When an In atom (bonded to 4 O; 2.51 Å from the defect) at an O vacancy holding one H (charge +1; as H on metal; the missing O was bonded to 1 In, 1 Ga and 1 Zn; nearest metals Ga at 1.6 Å, Zn at 2.1 Å, In at 2.5 Å, Zn at 3.0 Å and In at 3.6 Å) in amorphous InGaZnO4 of low density (5.24 g/cm³) is calculated with HSE06 on r2SCAN geometries (remark: such values missed their lab check, which had only other elements; a learned potential made the glass; the sign means little, as η is near 1), the nuclear quadrupole interaction constant C_Q(¹¹⁵In) is 401 MHz. We ran HSE06 on r2SCAN geometries on an In atom (bonded to 4 O; to 5 O without the defect; 2.65 Å from the defect) at an O vacancy holding one H (charge +1; as H on metal; the missing O was bonded to 1 In and 3 Zn; nearest metals Zn at 1.9 Å, Zn at 1.9 Å, Zn at 2.5 Å, In at 2.7 Å and In at 3.3 Å) in amorphous In-Zn oxide (In:Zn = 1:3) (remark: such values missed their lab check, which had only other elements; a learned potential made the glass; the structure isn't a minimum in HSE06) and found that its nuclear quadrupole interaction constant C_Q(¹¹⁵In) is -258 MHz. We ran HSE06 on r2SCAN geometries on an In atom (with a share of the trapped electrons; neighbours O at 2.08, 2.18, 2.20 and 2.32 Å; nearest metal Zn at 3.10 Å; 3.29 Å from the defect) at an O vacancy holding one H (charge -1; as H on metal; the missing O was bonded to 4 Zn; nearest metals Zn at 1.9 Å, Zn at 2.1 Å, Zn at 2.1 Å, Zn at 2.8 Å and Zn at 3.0 Å) in amorphous multicomponent oxide with In, Ga and Zn cations in a mole ratio of 1:1:4 (remark: such values missed their lab check, which had only other elements; a learned potential made the glass; it may ionize in a larger cell; metals trap two of the electrons, and in HSE06 such forms are almost never as stable as charge +1) and found that its nuclear quadrupole interaction constant C_Q(¹¹⁵In) is -263 MHz and its quadrupole asymmetry parameter η is 0.42. When an In atom (bonded to 4 O and 1 H; to 5 O without the defect; 2.17 Å from the defect) at an O vacancy holding one H (charge +1; as H on metal; the missing O was bonded to 4 In; nearest metals In at 2.1 Å, In at 2.2 Å, In at 2.8 Å, Zn at 3.2 Å and In at 3.2 Å) in amorphous oxide of In and Zn in the atomic ratio 1:1 is calculated with LAK on r2SCAN geometries (remark: such values missed their lab check, which had only other elements; a learned potential made the glass; includes a lasting rearrangement of the glass; the sign means little, as η is near 1), the nuclear quadrupole interaction constant C_Q(¹¹⁵In) is 196 MHz. We ran r2SCAN on an In atom (bonded to 5 O; to 6 O without the defect; 2.95 Å from the defect) at interstitial H (charge +1; as a hydroxyl; nearest metals Ga at 2.5 Å, In at 2.7 Å, In at 3.0 Å, In at 3.3 Å and Zn at 3.5 Å) in amorphous multicomponent oxide with In, Ga and Zn cations in a mole ratio of 2:1:1 (remark: such values missed their lab check, which had only other elements; a learned potential made the glass) and found that its nuclear quadrupole interaction constant C_Q(¹¹⁵In) is 300 MHz and its quadrupole asymmetry parameter η is 0.40. We ran HSE06 on r2SCAN geometries on an In atom (bonded to 5 O; 3.34 Å from the defect) at an O vacancy holding one H (charge -1; as H on metal; the missing O was bonded to 4 In; nearest metals In at 1.7 Å, In at 1.9 Å, In at 2.2 Å, In at 3.1 Å and In at 3.7 Å) in amorphous multicomponent oxide with In, Ga and Zn cations in a mole ratio of 10:1:1 (remark: such values missed their lab check, which had only other elements; a learned potential made the glass; it may ionize in a larger cell; metals trap two of the electrons, and in HSE06 such forms are almost never as stable as charge +1) and found that its nuclear quadrupole interaction constant C_Q(¹¹⁵In) is -226 MHz. When an In atom (bonded to 5 O; 3.86 Å from the defect) at an O vacancy (charge +2; the missing O was bonded to 2 In, 1 Ga and 1 Zn; nearest metals Zn at 1.9 Å, Ga at 2.0 Å, In at 2.4 Å, In at 2.6 Å and Ga at 3.3 Å) in amorphous multicomponent oxide with In, Ga and Zn cations in a mole ratio of 2:1:2 is calculated with HSE06 on r2SCAN geometries (remark: such values missed their lab check, which had only other elements; a learned potential made the glass), the nuclear quadrupole interaction constant C_Q(¹¹⁵In) is 270 MHz. We ran r2SCAN on an In atom (neighbours O at 2.08, 2.09, 2.14, 2.18 and 2.20 Å; nearest metal In at 3.16 Å; 2.32 Å from the defect) at an O vacancy (charge +2; the missing O was bonded to 4 In; nearest metals In at 2.3 Å, In at 2.5 Å, In at 2.5 Å, In at 2.6 Å and In at 3.1 Å) in In₂O₃ (amorphous) (remark: such values missed their lab check, which had only other elements; a learned potential made the glass) and found that its nuclear quadrupole interaction constant C_Q(¹¹⁵In) is -201 MHz and its quadrupole asymmetry parameter η is 0.60.